DFT results

1. reaction MoH(Cp)* → Mo(Cp)* + H* on Mo(110): RPBE//rev-vdW-DF2 (remark: this method puts whole depositions too far uphill) reaction energy (each species adsorbed separately) 0.06 eV
2. the reaction CH2CH* → CH2C* + H* on Co/Si-terminated CoSi(100): RPBE//rev-vdW-DF2 (remark: not checked against measurements) reaction energy (each species adsorbed separately) 0.90 eV
3. N2 on an isolated h-BN monolayer (no support), adsorbed as the whole molecule, 0.74 per square nanometre: HSE06-D3//r2SCAN+rVV10 (remark: not checked against measurements) adsorption energy (negative if bound) -0.11 eV
4. Sr-doped tetragonal (P42/nmc) HfO2 with Sr on 6.25% of cation sites and compensating vacancies on 3.12% of O sites, film constrained in plane to the (111) net of the polar phase, biaxially strained by +2%, own lowest-energy orientation, alloy modeled by one Hf30Sr2O62 SQS: DFT (LDA) (remark: not checked against measurements; the tetragonal cell is distorted, and is tetragonal only on average) shortest edge of the pseudocubic cell 5.066 Å, middle edge of the pseudocubic cell 5.068 Å, longest edge of the pseudocubic cell 5.159 Å
5. amorphous phase of SiO2, one H2 molecule, one amorphous cell, at its Si6O6 ring bottleneck, nearest atom 2.3 Å from the center in the gas-free matrix, minimum penetrant–matrix distance H–O 2.42 Å: r2SCAN+rVV10 (remark: a learned potential made the glass) length of the hop over the barrier 4.4 Å, largest net move of an atom of the glass in the hop over the barrier 0.1 Å, barrier of that single hop from its shallower side (at coarser settings) 0.29 eV, barrier of that single hop from its deeper side (at coarser settings) 0.32 eV
6. AlAs (space group F-43m), slip by 1/2[110] on (001), between atomic planes 1.42 Å apart: HSE06 on r2SCAN geometries (remark: not checked against measurements) unstable stacking fault energy (relaxed only along the normal) 2387 mJ/m²
7. Y–Sc co-doped polar o-phase Hf0.5Zr0.5O2 (Pca2_1) with Y on 6.25% and Sc on 6.25% of cation sites, compensated by vacancies on 3.12% of O sites, fully relaxed (zero stress), one Hf14Zr14Y2Sc2O62 SQS realization, single ferroelectric domain, Voigt axes 1 ∥ long lattice vector and 3 ∥ P counted from fluorite: DFT (r2SCAN) (remark: not checked against measurements; the polar phase is strongly distorted) piezoelectric constant d31 35.8 pm/V, piezoelectric constant d32 -15.7 pm/V, piezoelectric constant d15 14.3 pm/V, piezoelectric constant d24 19.3 pm/V
8. gas-phase dissociative ionization e⁻ + SnCl2(PMe3) → SnCl2⁺ + PMe3 + 2 e⁻: PBE0-D3(BJ)//ωB97X-D3(BJ) (remark: not checked against measurements) thermochemical threshold energy at 0 K 11.06 eV
9. diamond cubic Si, platinum substitutional (PtSi), charge +1, spin 1/2, about C3v symmetry, nucleus: Pt with 4 Si at 2.36 to 2.37 Å, part of the defect, 2.37 Å from the atom with the most spin: hybrid DFT (HSE06) net spin on the atom (in its Voronoi cell) 0.201 electrons, net s spin on the atom (in its PAW sphere) -0.001 electrons, net p spin on the atom (in its PAW sphere) 0.028 electrons, net d spin on the atom (in its PAW sphere) 0.046 electrons
10. (2×2)-O_fcc/Ir(111) at θ_O = 0.25, C atom (bonded to 2 C and 2 Co) of intact adsorbed dicobalt hexacarbonyl tert-butylacetylene, 0.98 nm⁻² coverage: r2SCAN ΔSCF on r2SCAN+rVV10 geometries (remark: not checked against measurements; at best metastable, as a reacted form is lower) core-level C 1s binding-energy shift (relative to C bonded to 2 C and 2 Co in gaseous CCTBA, after adding the adsorbate-free surface's work function) -0.62 eV, initial-state part of the C 1s shift (relative to C bonded to 2 C and 2 Co in gaseous CCTBA, after adding the adsorbate-free surface's work function) 1.36 eV, final-state (screening) part of the C 1s shift (relative to C bonded to 2 C and 2 Co in gaseous CCTBA, after adding the adsorbate-free surface's work function) -1.98 eV
11. amorphous 10:1:1 indium-gallium-zinc oxide, In atom (bonded to 6 O; 3.15 Å from the defect) at interstitial H (charge -1; as H on metal; nearest metals In at 1.9 Å, In at 2.2 Å, In at 2.6 Å, In at 3.2 Å and In at 3.3 Å): DFT (r2SCAN) (remark: not checked against measurements; a learned potential made the glass; usually not the lowest form at this charge; without the cell's charged background, about 0.2 eV higher per unit of positive charge; with the core hole its sign may differ) initial-state In 1s binding-energy shift (relative to its element's mean in the defect-free film) 0.23 eV, initial-state In 1s binding-energy shift (relative to the same atom without the defect) 0.04 eV
12. shorted BaTiO3 FeCAP (P4mm phase, (001) orientation) with MoO2-terminated SrMoO3(001) on both sides, 17 cation layers, BaO-terminated, cubic perovskite SrMoO3 strained to match the film, abrupt interfaces, single domain: RPBE on r2SCAN+rVV10 geometries (remark: the same calculation in r2SCAN+rVV10 missed its lab check; carriers spilled into the film in r2SCAN+rVV10, so barriers and fields reflect a pinned band edge, not the interface; includes any change in the interface's bonding) change in the electron barrier on polarization switching (pointing away from the electrode minus toward it) 0.52 eV
13. gaseous Ag(Me-amd), name: (N,N'-dimethylacetamidinato)silver: binary-encounter-Bethe (BEB) theory on Hartree-Fock orbitals with an ωB97M-V threshold (remark: not checked against measurements; Hartree-Fock's electronic state may differ from DFT's) total electron-impact ionization cross section at 50 eV 19.1 Å², total electron-impact ionization cross section at 70 eV 20.4 Å², total electron-impact ionization cross section at 100 eV 20.1 Å², total electron-impact ionization cross section at 200 eV 16.3 Å², total electron-impact ionization cross section at 500 eV 9.82 Å², total electron-impact ionization cross section at 1000 eV 6.02 Å²
14. Pd5HgP (space group P4/mmm), r2SCAN structure: DFT-PBEsol mean Fermi velocity 6.20 ×10⁵ m/s
15. Ge in place of one Ru atom 4.4 Å below the Ru(10-11) surface: BEEF-vdW on rescaled rev-vdW-DF2 geometries (remark: the same calculation in rev-vdW-DF2 missed its lab check on pure metals) substitution energy (Ge taken from solid Ge, Ru returned to solid Ru) 0.20 eV
16. an isolated pair of neutral Nb and Ba atoms, lowest electronic state found, head-on collision, by centre-of-mass energy: scalar-relativistic MP2 (remark: not checked against measurements; less sure, as one determinant describes the pair poorly) distance of closest approach (at 1000 eV) 0.712 Å